According to WC, MgCa in Pm-3m has a density of electronic states g(E) within roughly 0.2 eV on either side of the Fermi level of 0.913 states/eV per atom.